First-principles data

The (010) surface of InSbSe in Pm was studied in r2SCAN+rVV10 (remark: perhaps lowered by a distortion), where its specific surface energy equals 0.7 J/m2. Fe12ThO20 in F23 was studied in r²SCAN, where its noncollinear (NCL) energy gain ΔE vs. the lowest collinear (CL) state equals 8.0 meV per magnetic atom, its noncollinear stabilization energy with the crystal structure held fixed equals 16.3 meV per magnetic atom, its stabilisation energy of non-coplanar magnetic order with respect to the lowest-energy planar or collinear order equals 6.8 meV per magnetic atom, its stabilisation energy of the lowest-energy order found (collinear or non-collinear) with respect to the candidate's own magnetic order equals 9.3 meV per magnetic atom, its angle between the nearest non-collinear spins equals 115 degrees and its m_net per magnetic atom (spins free to rotate) equals 0.00 μB. Within r2SCAN+U, Fe₂ZrO₅ in Cmcm, #63 is found to have an atomic volume of 12 Å³/atom. Ti3MnN in Pm-3m was studied in r²SCAN, where its site magnetic moment (max.) equals 3.74 μB, its Js equals 0.42 T, its abs((N_↑ − N_↓)/(N_↑ + N_↓)) at EF equals 37 % and its min(E_non-FM) − EFM equals 80 meV per magnetic atom. YSn in Cmcm, #63 was studied in derived from the RPA on formation and cohesion (on r2SCAN's orbitals), where its RPA-calculated compound formation energy ΔEf per Sn equals -1.80 eV. Within r2SCAN+rVV10, TiSnWO₇ in P2₁/c, #14 is found to have an atomic volume of 11 Å³/atom. A (100)-oriented surface of Tc₂SBr₂Cl₄ in C2/m, #12 was studied in r2SCAN+rVV10, where its work function Φ equals 6.3 eV. Within r²SCAN, Hf₂Ta₄W₇ in R-3m, #166 is found to have a shear modulus G of 86 GPa and a Young's modulus (Y) of 230 GPa. K₃CaY₃Te₇ in P3m1, #156 was studied in r²SCAN, where its shear modulus G equals 18 GPa and its Young's modulus (Y) equals 46 GPa. Within r²SCAN, a (211)-oriented surface of GdTi₄Fe₅ in P4/m, #83 is found to have a work function Φ of 3.8 eV. Ga₂V₂S₅ in R3m, #160 was studied in r²SCAN, where its shear modulus G equals 20 GPa and its Young's modulus (Y) equals 50 GPa. Ti₃Te₂ in I4/mmm, #139 was studied in r2SCAN+rVV10, where its D_calc equals 6.01 g/cm³, its energy relative to the most stable decomposition products equals 76 meV per atom, its E_coh equals 4.59 eV atom⁻¹ and its N(EF) equals 0.68 per eV per atom. Within r2SCAN+rVV10, Au₃TaSe₄ in P-43m, #215 is found to have an atomic volume of 27 Å³/atom. Within r²SCAN, Co₂HfGe in P6₃/mmc, #194 is found to have a site magnetic moment (max.) of 1.21 μB, a Js of 0.00 T, an abs((N_↑ − N_↓)/(N_↑ + N_↓)) at EF of 0.00 % and a min(E_non-FM) − EFM of -44 meV per magnetic atom. Within r²SCAN, Tl₂Ba₂GeSe₅ in P2₁, #4 is found to have a D_calc of 5.45 g/cm³, an energy relative to the most stable decomposition products of 98 meV per atom and an E_coh of 3.63 eV atom⁻¹. Within r²SCAN, TaVO3F4 in Pm is found to have a computed energy gap of 2.2 eV. SnGeSiS6 in P1 was studied in r2SCAN+rVV10, where its net magnetization equals 0.0 Bohr magnetons per atom. Within r2SCAN+rVV10, paramelaconite (Cu₄O₃) is found to have a net magnetization of 0.0 Bohr magnetons per atom. Within r2SCAN+rVV10, Cr₄Sb₂P₃ in C2/m, #12 is found to have a formation enthalpy of -0.3 eV atom⁻¹. Pd₂Ir₂S₅ in Pc, #7 was studied in r2SCAN+rVV10, where its net magnetization equals 0.0 Bohr magnetons per atom. NaLiS in P63/mmc was studied in AFQMC on cohesion (against r2SCAN+rVV10), where its cohesive energy correction ΔE_coh from AFQMC equals -0.02 eV atom⁻¹. Within r2SCAN+rVV10, a (10-10)-oriented surface of BaIn₂BiSb in P-3m1, #164 is found to have a specific surface energy of 0.6 J/m2. Within r2SCAN+rVV10, Ag₂Hg₂GeO₅ in C2, #5 is found to have a net magnetization of 0.0 Bohr magnetons per atom. Within r²SCAN, K₃Na₃Ba₂Sr₄Ir₁₈Ge₁₈ in Cmm2, #35 is found to have a formation enthalpy of -0.6 eV atom⁻¹.